Computed values

Compound	Space group	Case	Theory	Remark	Result	expt.
Ni2SeS	P-6m2	-	PET-OMat-S (machine-learned potential)	-	formation energy from the elements -0.2 eV/atom	-
VSnS4	No. 10	(100) plane strained biaxially by +3%	PBE+D3(BJ)	-	length of lattice vector a 5.267 Å; b-axis length 3.550 Å; c-axis lattice parameter 6.455 Å; ρ 4.099 g cm⁻³; average distance from each atom to its closest neighbor 2.430 Å; shortest V nearest-neighbour distance 2.386 Å	-
ordered W0.5Mo0.5Al5	No. 149	(10-10) plane strained biaxially by +2%	DFT (r2SCAN)	-	calculated band gap 0.0 eV	-
CuSn4	Ccce	-	r2SCAN+D3(BJ)	-	formation energy from the elements 0.1 eV/atom	-
In2CS	No. 156	(0001) plane strained biaxially by +1%	MACE-MPA-0 (machine-learned potential)	-	lowest optical-branch frequency at the BZ center (negative for an imaginary mode) 50.22 cm^-1	-
BaSrTi2O6	P4/mmm	-1.2% uniaxial strain along [100]	DFT (r2SCAN)	-	electron band mass 0.61 m_0	-
tetragonal perovskite SRO	No. 140	uniaxially strained by -0.75% along [100]	DFT (PBEsol)	-	c-axis lattice parameter 7.927 Å; ρ 6.627 g cm⁻³; average distance from each atom to its closest neighbor 2.083 Å; shortest O nearest-neighbour distance 1.969 Å; largest O–ligand distance in the first coordination shell 1.982 Å; mean ε_trans 0.247 %	unstrained SrRuO3 (orthorhombic, Pnma): density = 6.484 g/cm³
B2NP	No. 156	uniaxially strained by +1% along [1-100], zero transverse strain	DFT (LDA)	-	lowest optical-branch frequency at the BZ center (negative for an imaginary mode) 268.4 cm^-1	-
WMo3SeTe7	P3m1	-	rev-vdW-DF2	-	electron band mass 0.82 m_0	-
CuBiCl4	No. 12	-	DFT (LDA)	doubtful: it relaxed to a cell whose proportions differ from the given one's by over 8%	mean atomic volume 22 Å3/atom	-
InGa5NSb5	No. 25	-	DFT (PBEsol)	-	D(E) averaged from about 0.4 eV below to about 0.4 eV above EF 0.168 states/eV per atom	-
AlB5N6	No. 38	-	DFT (LDA)	-	calculated Eg^dir 2.734 eV	-